First-principles data

Within r2SCAN+rVV10//rev-vdW-DF2, the reaction Ir(CH2CHCHCH2)(Cp)* → Ir(cyclo[CCHCHCHCH])(CH2CHCHCH2)* + H* on Ir(211) precovered with 7.7 CO per nm² (surface cell area 1.82 nm²) (remark: the same calculation in rev-vdW-DF2 missed its lab check on clean surfaces' barriers) is found to have an activation barrier from the adsorbed reactant of 1.08 eV, an energy of the transition state relative to the gas-phase reactant of -2.37 eV and an energy of the transition state less that on the clean surface, both relative to the gas of 2.44 eV.